With r2SCAN meta-GGA, we obtain for Zr₆ZnAs₂ in P6̄2m, hexagonal a bulk modulus of 124 GPa.